Relaxed structures from a DFT study of interstitial C next to interstitial C in SiC (P63mc)

They can include metastable forms and reference structures, such as a clean host or a free molecule. Learned potentials proposed many of the starting structures, and made any amorphous part.

A periodic cell (C202Si200, charge +1, net moment 1 μB), relaxed in DD-r2SCAN (15.1% exact exchange):
402
Lattice="15.3472 0 0 -7.6736 13.291 0 0 0 20.0951" pbc="T T T"
Si 9.208 0.009 0.003
Si 12.275 0.003 -0.001
Si 6.146 5.313 0.003
Si 1.538 7.977 -0.002
Si 4.605 7.973 -0.002
Si 7.674 7.972 -0.001
Si 3.068 10.636 -0.002
Si 6.134 10.63 -0.002
Si 9.2 10.625 -0.002
Si 7.662 13.288 -0.002
C 4.399 2.651 1.828
C 8.007 2.851 1.808
C -1.644 13.118 1.828
C 9.194 0.028 1.895
C 12.27 0.003 1.886
C -1.524 2.67 1.873
C 1.457 2.666 1.868
C 10.849 2.69 1.864
C -3.037 5.336 1.874
C 0.009 5.326 1.878
C 3.076 5.307 1.887
C 6.156 5.291 1.895
C 9.288 5.393 1.864
C -4.59 7.979 1.873
C -1.523 7.979 1.878
C 1.539 7.978 1.884
C 4.603 7.968 1.884
C 7.672 7.967 1.886
C -3.103 10.563 1.868
C -0.006 10.644 1.887
C 3.062 10.636 1.884
C 6.127 10.627 1.884
C 9.191 10.617 1.886
C -4.644 13.269 1.896
C 7.65 13.285 1.886
Si 5.523 1.418 2.492
Si -0.037 1.769 2.513
Si 2.907 1.76 2.52
Si 9.386 1.794 2.51
Si 12.327 1.779 2.509
Si -1.518 4.438 2.509
Si 1.526 4.432 2.512
Si 4.602 4.4 2.519
Si 10.793 4.46 2.508
Si 7.78 4.574 2.51
Si -3.055 7.1 2.509
Si 0.006 7.093 2.51
Si 3.069 7.083 2.511
Si 6.134 7.083 2.515
Si 9.238 7.129 2.509
Si -4.626 9.717 2.513
Si -1.538 9.739 2.512
Si 4.595 9.742 2.513
Si 7.656 9.737 2.514
Si 1.529 9.75 2.511
Si -3.162 12.271 2.52
Si -6.182 12.381 2.519
Si -0.028 12.419 2.519
Si 3.061 12.405 2.515
Si 6.121 12.395 2.514
C 7.048 2.297 2.633
C 6.794 2.15 3.918
C 5.614 1.47 4.342
C 2.925 1.747 4.409
C -0.037 1.762 4.404
C 9.361 1.798 4.401
C 12.321 1.772 4.401
C -1.52 4.435 4.403
C 1.53 4.425 4.404
C 4.614 4.384 4.408
C 10.783 4.454 4.404
C 7.772 4.551 4.401
C -3.059 7.1 4.403
C 0.004 7.092 4.402
C 3.069 7.079 4.402
C 6.134 7.077 4.403
C 9.229 7.127 4.401
C -4.631 9.721 4.404
C -1.542 9.747 4.404
C 4.592 9.74 4.403
C 7.653 9.735 4.403
C 1.526 9.752 4.402
C -3.164 12.294 4.409
C -6.185 12.379 4.405
C -0.036 12.438 4.408
C 3.056 12.407 4.403
C 6.118 12.394 4.403
Si 9.208 0.019 5.026
Si 12.272 0 5.026
Si -1.527 2.665 5.033
Si 1.459 2.657 5.042
Si 10.845 2.684 5.04
Si -3.039 5.335 5.029
Si 0.006 5.324 5.028
Si 3.069 5.308 5.025
Si 6.154 5.308 5.026
Si 9.281 5.393 5.04
Si -4.596 7.979 5.033
Si -1.526 7.977 5.028
Si 1.535 7.975 5.025
Si 4.6 7.969 5.025
Si 7.67 7.971 5.026
Si -3.109 10.569 5.042
Si -0.008 10.637 5.025
Si 3.062 10.633 5.025
Si 6.124 10.625 5.026
Si 9.185 10.612 5.029
Si -4.666 13.256 5.03
Si 7.644 13.282 5.029
Si 4.414 2.635 5.071
Si 7.994 2.844 5.079
Si -1.65 13.139 5.071
C 9.206 0.007 6.903
C 12.272 0.002 6.908
C -1.534 2.663 6.916
C 1.516 2.659 6.922
C 4.574 2.65 6.927
C 7.688 2.667 6.892
C 10.763 2.67 6.919
C -3.058 5.324 6.915
C 0.003 5.319 6.912
C 3.069 5.312 6.908
C 6.143 5.312 6.903
C 9.228 5.329 6.919
C -4.6 7.974 6.916
C -1.531 7.977 6.912
C 1.536 7.976 6.908
C 4.603 7.971 6.908
C 7.672 7.97 6.908
C -3.079 10.617 6.922
C -0.004 10.636 6.908
C 3.065 10.634 6.908
C 6.131 10.629 6.909
C 9.199 10.625 6.911
C -4.623 13.281 6.911
C -1.557 13.27 6.927
C 7.661 13.288 6.911
Si 1.519 0.883 7.544
Si 7.668 0.877 7.52
Si 10.745 0.891 7.54
Si 13.807 0.888 7.542
Si 6.128 3.545 7.52
Si -1.526 6.208 7.545
Si 1.536 6.205 7.539
Si 4.603 6.201 7.537
Si 7.678 6.203 7.54
Si 0.003 8.862 7.539
Si 3.069 8.861 7.538
Si 6.136 8.858 7.539
Si 9.207 8.856 7.542
Si -4.615 11.508 7.544
Si 1.532 11.52 7.537
Si 4.6 11.519 7.538
Si 7.665 11.515 7.54
Si 4.581 0.873 7.55
Si 3.048 3.548 7.558
Si -0.006 3.55 7.552
Si 9.236 3.561 7.559
Si 12.292 3.555 7.554
Si 10.759 6.21 7.554
Si -3.068 8.853 7.552
Si -1.543 11.5 7.558
C 1.528 0.885 9.431
C 4.595 0.881 9.432
C 7.667 0.888 9.412
C 10.74 0.889 9.427
C 13.808 0.888 9.43
C -0.003 3.547 9.436
C 3.062 3.545 9.438
C 6.136 3.538 9.412
C 9.21 3.546 9.434
C 12.28 3.549 9.437
C -1.531 6.205 9.432
C 1.536 6.204 9.428
C 4.604 6.2 9.425
C 7.674 6.2 9.427
C 10.748 6.203 9.437
C -3.069 8.857 9.436
C 0.001 8.862 9.428
C 3.07 8.862 9.426
C 6.138 8.859 9.427
C 9.207 8.857 9.43
C -4.609 11.515 9.431
C -1.538 11.513 9.438
C 1.532 11.521 9.425
C 4.601 11.52 9.427
C 7.669 11.517 9.428
Si 9.205 0.002 10.044
Si 12.275 0 10.05
Si 4.6 2.656 10.048
Si 7.67 2.657 10.044
Si 6.138 5.313 10.044
Si 1.536 7.976 10.049
Si 4.604 7.974 10.048
Si 7.671 7.973 10.05
Si 3.068 10.634 10.048
Si 6.135 10.632 10.049
Si -1.54 13.289 10.048
Si -1.535 2.659 10.056
Si 1.529 2.657 10.056
Si 10.747 2.659 10.054
Si -3.065 5.32 10.057
Si 0.002 5.319 10.054
Si 3.068 5.318 10.053
Si 9.21 5.32 10.054
Si -4.604 7.975 10.056
Si -1.532 7.976 10.054
Si -3.074 10.629 10.056
Si 0 10.632 10.053
Si 9.203 10.63 10.051
Si -4.612 13.287 10.054
Si 7.668 13.289 10.051
C 3.066 -0.001 11.935
C 6.138 0.001 11.931
C 9.205 0.002 11.928
C 12.275 0 11.932
C -1.535 2.658 11.935
C 1.533 2.657 11.936
C 4.604 2.658 11.931
C 7.672 2.658 11.927
C 10.743 2.659 11.934
C -3.067 5.318 11.936
C 0.002 5.318 11.934
C 3.07 5.317 11.934
C 6.138 5.314 11.928
C 9.208 5.317 11.934
C -4.605 7.976 11.935
C -1.533 7.976 11.934
C 1.535 7.976 11.932
C 4.604 7.974 11.931
C 7.671 7.973 11.932
C -3.072 10.633 11.936
C 0 10.634 11.934
C 3.068 10.634 11.931
C 6.136 10.632 11.932
C 9.205 10.632 11.933
C 7.67 13.29 11.933
Si -0.001 1.77 12.562
Si 3.068 1.771 12.561
Si 6.138 1.772 12.559
Si 9.207 1.773 12.559
Si 12.278 1.771 12.56
Si -1.533 4.431 12.562
Si 1.535 4.431 12.561
Si 4.604 4.43 12.56
Si 7.673 4.43 12.559
Si 10.745 4.432 12.56
Si -3.068 7.091 12.562
Si 0.002 7.09 12.561
Si 3.069 7.09 12.561
Si 6.138 7.087 12.559
Si 9.207 7.09 12.56
Si -4.607 9.748 12.562
Si -1.535 9.748 12.561
Si 1.535 9.747 12.561
Si 4.602 9.746 12.561
Si 7.67 9.746 12.561
Si -6.143 12.403 12.561
Si -3.071 12.405 12.561
Si -0.001 12.406 12.56
Si 3.067 12.406 12.559
Si 6.136 12.404 12.561
C 0 1.77 14.449
C 9.208 1.774 14.45
C 12.279 1.771 14.447
C -1.532 4.431 14.449
C 1.536 4.43 14.449
C 4.605 4.43 14.45
C 7.674 4.43 14.45
C 10.745 4.432 14.448
C -3.068 7.092 14.449
C 0.002 7.09 14.449
C 3.07 7.09 14.449
C 9.208 7.091 14.447
C -4.607 9.749 14.449
C -1.535 9.749 14.449
C 1.535 9.747 14.449
C 0 12.407 14.45
C 3.07 1.772 14.45
C 6.14 1.773 14.451
C 6.138 7.086 14.451
C 4.602 9.746 14.451
C 7.671 9.746 14.451
C -6.142 12.404 14.45
C -3.07 12.407 14.45
C 3.067 12.406 14.451
C 6.136 12.404 14.451
Si 3.066 -0.001 15.067
Si 6.139 0.001 15.069
Si 9.207 0.002 15.071
Si 12.276 0 15.07
Si 15.345 -0.001 15.07
Si -1.533 2.658 15.066
Si 1.533 2.657 15.066
Si 4.604 2.659 15.069
Si 7.674 2.659 15.071
Si 10.747 2.659 15.063
Si -3.066 5.319 15.064
Si 0.002 5.318 15.067
Si 3.07 5.318 15.067
Si 6.139 5.315 15.071
Si 9.21 5.32 15.063
Si -4.604 7.977 15.066
Si -1.532 7.977 15.067
Si 1.536 7.976 15.07
Si 4.604 7.974 15.071
Si 7.673 7.974 15.07
Si -3.072 10.633 15.066
Si 0.002 10.634 15.067
Si 3.068 10.634 15.071
Si 6.137 10.632 15.071
Si 9.205 10.632 15.07
C -1.532 2.658 16.948
C 1.532 2.656 16.948
C 10.752 2.66 16.945
C -3.063 5.321 16.946
C 0.004 5.319 16.95
C 9.213 5.324 16.945
C -4.603 7.978 16.948
C -1.531 7.978 16.95
C -3.073 10.632 16.948
C 6.138 0 16.957
C 9.206 0.004 16.96
C 12.276 0.001 16.955
C 4.603 2.658 16.957
C 7.678 2.662 16.962
C 3.071 5.32 16.95
C 6.141 5.313 16.96
C 1.537 7.977 16.954
C 4.605 7.973 16.957
C 7.673 7.974 16.955
C 0.003 10.634 16.95
C 3.068 10.635 16.957
C 6.136 10.632 16.956
C 9.205 10.632 16.955
C -4.61 13.288 16.952
C 7.67 13.29 16.955
Si 1.529 0.885 17.579
Si 4.596 0.882 17.572
Si 7.672 0.888 17.586
Si 10.744 0.89 17.58
Si 13.811 0.888 17.58
Si -0.001 3.548 17.572
Si 3.061 3.549 17.569
Si 6.139 3.542 17.586
Si 9.227 3.555 17.562
Si 12.287 3.55 17.569
Si -1.528 6.207 17.575
Si 1.538 6.205 17.58
Si 4.606 6.202 17.584
Si 7.677 6.202 17.58
Si 10.752 6.208 17.569
Si -3.067 8.859 17.573
Si 0.003 8.863 17.58
Si 3.071 8.862 17.583
Si 6.139 8.86 17.583
Si 9.208 8.859 17.58
Si -4.608 11.516 17.579
Si -1.536 11.51 17.569
Si 1.534 11.522 17.584
Si 4.603 11.52 17.583
Si 7.67 11.518 17.583
C 9.247 3.567 19.442
C 1.524 0.884 19.473
C 4.586 0.876 19.464
C 7.663 0.893 19.498
C 10.742 0.895 19.475
C 13.808 0.89 19.472
C 3.051 3.55 19.452
C 6.138 3.533 19.498
C -0.003 3.552 19.46
C 12.296 3.557 19.456
C -1.523 6.21 19.465
C 1.541 6.206 19.472
C 4.61 6.197 19.478
C 7.68 6.198 19.475
C 10.763 6.213 19.456
C -3.065 8.855 19.46
C 0.006 8.865 19.472
C 3.072 8.863 19.474
C 6.139 8.858 19.475
C 9.209 8.856 19.472
C -4.611 11.512 19.473
C -1.54 11.501 19.452
C 1.532 11.528 19.478
C 4.601 11.522 19.475
C 7.668 11.517 19.475
Si 7.727 2.69 20.043
Si -1.529 2.665 20.084
Si 1.515 2.661 20.079
Si 4.565 2.651 20.056
Si 10.777 2.673 20.076
Si -3.052 5.327 20.083
Si 0.006 5.322 20.087
Si 3.07 5.316 20.093
Si 9.238 5.339 20.076
Si -4.596 7.977 20.084
Si -1.527 7.978 20.087
Si -3.077 10.616 20.079
Si -0.001 10.635 20.093
Si -4.624 13.28 20.091
Si -1.561 13.262 20.056

A periodic cell (C202Si200), relaxed in DD-r2SCAN (15.1% exact exchange):
402
Lattice="15.3472 0 0 -7.6736 13.291 0 0 0 20.0951" pbc="T T T"
Si 9.199 0.012 0.012
Si 12.27 0.003 0.002
Si 6.145 5.304 0.012
Si 1.536 7.976 -0.001
Si 4.603 7.969 0
Si 7.672 7.967 0.002
Si 3.064 10.636 0
Si 6.13 10.629 0
Si 9.197 10.622 -0.001
Si 7.658 13.287 -0.001
C 4.363 2.64 1.806
C 8.008 2.852 1.839
C -1.672 13.092 1.806
C 9.188 0.036 1.899
C 12.266 0.003 1.887
C -1.527 2.669 1.873
C 1.445 2.662 1.866
C 10.852 2.687 1.869
C -3.037 5.336 1.875
C 0.008 5.325 1.877
C 3.075 5.302 1.885
C 6.159 5.282 1.899
C 9.287 5.398 1.869
C -4.592 7.977 1.873
C -1.524 7.978 1.877
C 1.538 7.977 1.883
C 4.602 7.965 1.884
C 7.669 7.964 1.887
C -3.112 10.553 1.866
C -0.01 10.646 1.885
C 3.059 10.637 1.884
C 6.123 10.625 1.884
C 9.185 10.612 1.885
C -4.657 13.261 1.89
C 7.643 13.283 1.885
Si 5.534 1.423 2.447
Si -0.042 1.768 2.512
Si 2.903 1.757 2.51
Si 9.366 1.818 2.523
Si 12.323 1.781 2.511
Si -1.519 4.437 2.508
Si 1.526 4.428 2.509
Si 4.606 4.376 2.512
Si 7.791 4.545 2.523
Si 10.79 4.458 2.509
Si -3.056 7.1 2.508
Si 0.005 7.092 2.508
Si 3.069 7.078 2.509
Si 6.134 7.071 2.516
Si 9.238 7.125 2.511
Si -4.629 9.714 2.512
Si -1.542 9.741 2.509
Si 4.591 9.74 2.513
Si 7.652 9.733 2.514
Si 1.524 9.753 2.509
Si -3.166 12.269 2.51
Si -6.186 12.378 2.516
Si -0.047 12.434 2.512
Si 3.051 12.411 2.516
Si 6.116 12.394 2.514
C 7.003 2.271 2.657
C 6.829 2.171 3.989
C 5.611 1.468 4.302
C 2.919 1.745 4.403
C -0.036 1.762 4.403
C 9.385 1.804 4.416
C 12.33 1.774 4.403
C -1.517 4.436 4.403
C 1.532 4.424 4.402
C 4.617 4.38 4.403
C 10.789 4.457 4.408
C 7.788 4.568 4.416
C -3.056 7.102 4.403
C 0.005 7.092 4.401
C 3.07 7.078 4.401
C 6.134 7.076 4.404
C 9.236 7.134 4.403
C -4.631 9.721 4.403
C -1.542 9.748 4.402
C 4.591 9.74 4.403
C 7.652 9.735 4.403
C 1.525 9.754 4.401
C -3.169 12.289 4.403
C -6.188 12.377 4.403
C -0.038 12.442 4.403
C 3.056 12.408 4.404
C 6.117 12.393 4.404
Si 9.207 0.03 5.02
Si 12.272 0.003 5.024
Si 4.429 2.617 5.05
Si -1.523 2.665 5.032
Si 1.463 2.654 5.037
Si 10.852 2.685 5.043
Si -3.037 5.336 5.028
Si 0.01 5.324 5.025
Si 3.076 5.302 5.018
Si 6.164 5.301 5.02
Si 9.285 5.398 5.043
Si -4.593 7.982 5.032
Si -1.524 7.981 5.025
Si 1.537 7.977 5.021
Si 4.602 7.967 5.022
Si 7.672 7.969 5.024
Si -3.109 10.574 5.037
Si -0.009 10.647 5.018
Si 3.061 10.636 5.022
Si 6.124 10.625 5.024
Si 9.185 10.613 5.025
Si -1.658 13.161 5.05
Si -4.663 13.258 5.02
Si 7.644 13.282 5.025
Si 8 2.848 5.097
C 9.207 0.009 6.903
C 12.274 0.004 6.909
C -1.529 2.665 6.918
C 1.519 2.66 6.92
C 4.581 2.65 6.919
C 7.707 2.678 6.922
C 10.771 2.675 6.926
C -3.053 5.327 6.916
C 0.007 5.321 6.911
C 3.073 5.312 6.906
C 6.146 5.312 6.903
C 9.236 5.333 6.926
C -4.596 7.977 6.918
C -1.528 7.98 6.911
C 1.538 7.977 6.906
C 4.604 7.972 6.907
C 7.674 7.971 6.909
C -3.076 10.62 6.92
C -0.003 10.639 6.906
C 3.066 10.636 6.907
C 6.132 10.63 6.909
C 9.2 10.626 6.91
C -4.621 13.282 6.907
C -1.554 13.276 6.919
C 7.662 13.288 6.91
Si 1.523 0.884 7.539
Si 4.587 0.877 7.541
Si 7.67 0.885 7.518
Si 10.746 0.895 7.538
Si 13.808 0.89 7.54
Si 3.057 3.546 7.549
Si 6.136 3.543 7.518
Si -0.002 3.551 7.55
Si -1.522 6.21 7.543
Si 1.541 6.205 7.535
Si 4.608 6.199 7.533
Si 7.682 6.202 7.538
Si -3.065 8.857 7.55
Si 0.005 8.865 7.535
Si 3.071 8.862 7.535
Si 6.138 8.858 7.536
Si 9.209 8.856 7.54
Si -4.613 11.511 7.539
Si -1.541 11.508 7.549
Si 1.533 11.525 7.533
Si 4.6 11.521 7.536
Si 7.666 11.516 7.537
Si 9.242 3.564 7.569
Si 12.296 3.557 7.555
Si 10.763 6.213 7.555
C 1.53 0.885 9.429
C 4.597 0.882 9.429
C 7.669 0.889 9.415
C 10.742 0.891 9.428
C 13.81 0.889 9.43
C 0 3.548 9.436
C 3.065 3.545 9.434
C 6.138 3.54 9.415
C 9.218 3.55 9.444
C 12.284 3.551 9.44
C -1.528 6.207 9.432
C 1.539 6.205 9.426
C 4.606 6.201 9.424
C 7.676 6.2 9.428
C 10.752 6.206 9.44
C -3.067 8.859 9.436
C 0.003 8.864 9.426
C 3.071 8.862 9.425
C 6.139 8.86 9.426
C 9.209 8.858 9.43
C -4.608 11.516 9.429
C -1.537 11.515 9.434
C 1.534 11.523 9.424
C 4.603 11.521 9.426
C 7.67 11.518 9.427
Si 6.136 0 10.045
Si 9.205 0.004 10.043
Si 12.276 0.001 10.049
Si 15.343 -0.001 10.049
Si 4.602 2.656 10.045
Si 7.673 2.659 10.044
Si 3.071 5.318 10.049
Si 6.14 5.313 10.043
Si 1.537 7.977 10.046
Si 4.605 7.974 10.046
Si 7.673 7.973 10.049
Si 0.001 10.634 10.049
Si 3.068 10.635 10.046
Si 6.136 10.632 10.047
Si 9.205 10.631 10.049
Si -4.61 13.288 10.05
Si -1.532 2.66 10.055
Si 1.532 2.658 10.052
Si 10.75 2.661 10.057
Si -3.062 5.322 10.057
Si 0.004 5.32 10.052
Si 9.213 5.322 10.057
Si -4.602 7.977 10.055
Si -1.53 7.977 10.052
Si -3.072 10.632 10.052
C 3.066 -0.001 11.932
C 6.138 0.001 11.93
C 9.206 0.002 11.929
C 12.276 0 11.932
C -1.534 2.658 11.935
C 1.534 2.657 11.934
C 4.604 2.658 11.93
C 7.673 2.659 11.929
C 10.745 2.659 11.937
C -3.066 5.319 11.937
C 0.002 5.318 11.933
C 3.071 5.317 11.932
C 6.139 5.314 11.929
C 9.209 5.319 11.937
C -4.605 7.976 11.935
C -1.533 7.977 11.933
C 1.536 7.976 11.93
C 4.604 7.974 11.93
C 7.672 7.974 11.932
C -3.071 10.634 11.934
C 0.001 10.634 11.932
C 3.068 10.634 11.93
C 6.136 10.632 11.931
C 9.205 10.632 11.931
C 7.67 13.29 11.931
Si -0.001 1.77 12.56
Si 3.069 1.771 12.559
Si 6.139 1.773 12.559
Si 9.207 1.773 12.56
Si 12.279 1.771 12.562
Si -1.532 4.431 12.562
Si 1.536 4.43 12.56
Si 4.605 4.43 12.559
Si 7.673 4.43 12.56
Si 10.745 4.432 12.562
Si -3.068 7.092 12.562
Si 0.002 7.09 12.56
Si 3.07 7.09 12.559
Si 6.138 7.086 12.56
Si 9.207 7.091 12.562
Si -4.607 9.748 12.56
Si -1.535 9.749 12.56
Si 1.535 9.747 12.559
Si 4.602 9.746 12.56
Si 7.67 9.746 12.56
Si -6.143 12.404 12.56
Si -3.071 12.406 12.559
Si -0.001 12.407 12.559
Si 3.066 12.406 12.56
Si 6.136 12.404 12.56
C -0.002 1.769 14.447
C 3.069 1.771 14.448
C 12.278 1.771 14.448
C -1.533 4.43 14.448
C 1.536 4.43 14.448
C 4.604 4.43 14.449
C 10.744 4.432 14.449
C -3.069 7.091 14.448
C 0.001 7.09 14.448
C 3.069 7.09 14.447
C 9.207 7.09 14.448
C -4.608 9.748 14.447
C -1.535 9.749 14.448
C 1.535 9.747 14.447
C -6.144 12.403 14.448
C -3.071 12.406 14.448
C -0.001 12.407 14.449
C 6.139 1.773 14.45
C 9.207 1.773 14.451
C 7.673 4.429 14.451
C 6.137 7.085 14.451
C 4.601 9.746 14.451
C 7.669 9.745 14.45
C 3.065 12.406 14.451
C 6.135 12.403 14.45
Si 6.138 0.001 15.07
Si 9.205 0.002 15.074
Si 12.275 0 15.071
Si -1.535 2.657 15.067
Si 1.532 2.656 15.065
Si 4.604 2.658 15.07
Si 7.673 2.658 15.075
Si 10.745 2.658 15.067
Si -3.067 5.318 15.066
Si 0.002 5.318 15.067
Si 3.07 5.318 15.066
Si 6.138 5.313 15.074
Si 9.209 5.319 15.067
Si -4.606 7.976 15.067
Si -1.533 7.977 15.067
Si 1.535 7.976 15.069
Si 4.603 7.973 15.072
Si 7.671 7.973 15.071
Si -3.073 10.633 15.064
Si 0.001 10.633 15.066
Si 3.067 10.633 15.072
Si 6.135 10.631 15.072
Si 9.204 10.631 15.07
Si -4.609 13.289 15.066
Si 7.669 13.289 15.07
C -1.535 2.657 16.947
C 1.528 2.655 16.944
C 10.748 2.659 16.947
C -3.065 5.32 16.946
C 0.003 5.319 16.948
C 3.07 5.32 16.947
C 9.211 5.321 16.947
C -4.606 7.976 16.947
C -1.532 7.977 16.948
C -3.076 10.63 16.944
C 0.002 10.632 16.947
C -4.614 13.286 16.948
C 9.202 0.004 16.961
C 12.273 0 16.955
C 4.6 2.657 16.955
C 7.675 2.66 16.964
C 6.139 5.31 16.961
C 1.536 7.976 16.953
C 4.603 7.972 16.957
C 7.671 7.971 16.955
C 3.066 10.634 16.957
C 6.134 10.631 16.956
C 9.202 10.629 16.953
C -1.538 13.289 16.955
C 7.667 13.288 16.953
Si 1.527 0.884 17.578
Si 4.592 0.88 17.572
Si 7.667 0.888 17.596
Si 10.74 0.89 17.585
Si 13.807 0.887 17.581
Si -0.004 3.547 17.573
Si 3.057 3.548 17.566
Si 6.137 3.538 17.596
Si 12.283 3.549 17.573
Si 9.221 3.552 17.573
Si -1.531 6.206 17.576
Si 1.537 6.204 17.58
Si 4.605 6.199 17.587
Si 7.675 6.199 17.585
Si 10.749 6.205 17.573
Si -3.07 8.857 17.573
Si 0.002 8.863 17.58
Si 3.069 8.861 17.584
Si 6.137 8.858 17.585
Si 9.206 8.857 17.581
Si -4.611 11.514 17.578
Si -1.538 11.507 17.566
Si 1.531 11.523 17.587
Si 4.6 11.52 17.585
Si 7.668 11.516 17.584
C 3.04 3.551 19.441
C 9.24 3.564 19.45
C -1.544 11.491 19.441
C 1.519 0.883 19.47
C 4.577 0.871 19.456
C 7.654 0.89 19.502
C 10.738 0.895 19.477
C 13.804 0.889 19.472
C 6.131 3.526 19.502
C -0.008 3.551 19.458
C 12.292 3.556 19.457
C -1.525 6.209 19.464
C 1.539 6.206 19.471
C 4.608 6.194 19.479
C 7.678 6.195 19.477
C 10.76 6.21 19.457
C -3.068 8.851 19.458
C 0.004 8.863 19.471
C 3.07 8.862 19.474
C 6.137 8.856 19.475
C 9.206 8.853 19.472
C -4.615 11.508 19.47
C 1.529 11.528 19.479
C 4.599 11.521 19.475
C 7.665 11.515 19.474
Si 4.55 2.648 20.056
Si -1.533 2.665 20.086
Si 1.511 2.66 20.08
Si 7.721 2.686 20.09
Si 10.77 2.673 20.086
Si -3.055 5.325 20.085
Si 0.004 5.321 20.088
Si 3.068 5.312 20.093
Si 9.234 5.334 20.086
Si -4.599 7.974 20.086
Si -1.53 7.977 20.088
Si -3.08 10.612 20.08
Si -0.006 10.635 20.093
Si -4.628 13.278 20.091
Si -1.571 13.25 20.056
